Simulation summary

When the (0001) surface plane of Ba3P2S8 (barium tetrathiophosphate) in P-3m1 (Ba-terminated, with 3 S beneath) is calculated with r2SCAN+rVV10, the outward relaxation of surface Ba atoms relative to the slab center is -0.18 angstrom.

When a Mo_Ta center in Ta2Ba4O9 in P6_3/m (in the growth regime where the defect forms most readily) is calculated with r2SCAN with HSE06 band edges, the charge-state +1 formation energy (E_F at the VB maximum) is -3.16 eV, the charge-state 0 formation energy (E_F at the VB maximum) is 0.33 eV, the charge-state -1 formation energy (E_F at the VB maximum) is 4.64 eV, the charge-state -2 formation energy (E_F at the VB maximum) is 9.39 eV and the charge-state -3 formation energy (E_F at the VB maximum) is 14.96 eV.

We ran DFT (r2SCAN) on a (1 0 1)-oriented CdHf2 surface in I4/mmm (Hf-terminated, with Hf beneath) and found that its work function Φ is 3.6 eV.

When the (01-12) surface of MnTi4(PO4)6 in R-3 (ending in P over 2 O) is calculated with r2SCAN+U, the outward relaxation of surface P atoms relative to the slab center is -0.28 angstrom.

When the (110) surface of Ca2GeS4 in Pnma (ending in S over S, from the bulk band edges) is calculated with r2SCAN+rVV10, the electron affinity is 4.0 eV.

We ran r2SCAN with HSE06 band edges on a Li_Sr center in SrAs2O6 in P-31m and found that its zero-phonon line energy E_ZPL for capture of an electron by the defect with charge 0 is 4.05 eV, its reorganisation energy λ for electron capture by a centre of charge 0 is 1.32 eV, its avg. phonon energy (e⁻ capture at q = 0) is 65 meV, its lower-bound Huang-Rhys factor for capture of an electron by the defect with charge 0 is 20.4, its classical barrier for nonradiative electron capture in the 0 charge state is 1.41 eV and its emission maximum assuming radiative electron capture by a center of charge 0 is 2.73 eV.

We ran DFT (r2SCAN) on a (1 0 1)-oriented beta-FeTiH surface in Pmma (terminated by a half-occupied layer of Ti2H, with Fe beneath) and found that its surface energy γ is 2.5 J/m².

We ran DFT (r2SCAN) on the (0001) surface of ScFeGe in P-62m (ending in Fe3Ge2 over Sc3Ge and, on the other side, ending in Sc3Ge over Fe3Ge2) and found that its mean surface energy γ is 1.88 J/m² and its mean direction-averaged surface stress (tensile positive) is 1.9 N/m.